Ag2HgSiSe4 (I-42m), +2.25% shear strain between [110] and [001] | GGA-PBEsol | E(ε) − E(0): 0.810 meV per atom | τ_shear: 0.460 GPa